DFT results

compound  symmetry  case  functional  mean atomic volume [A^3/atom]
CdHgSSe  R3m  -1.5% biaxial strain in the (0001) plane  vdW-DF-cx  26.2
Zr3TiO8  Amm2  -  DFT (PBE)  11.3